Calculated properties

Task: estimate the r²SCAN+U result for CoFe4O8 (R3m).
Answer: volume 11 Å³ per atom

Task: estimate the r²SCAN+U result for Rb$_{3}$VO$_{8}$ (No. 121).
Answer: formation energy -1.4 eV per atom